Sr6Zn5Al(100) (space group Cmmm), 8.1 Å thick film by HSE06 => calculated bandgap energy 0.00 eV